Q: What does SevenNet-l3i5 (machine-learned potential) give for GeSn3Si2N8 [C2, no. 5] (biaxially strained by -0.75% in the (001) plane)?
A: The volume is 12.7 Å³ per atom.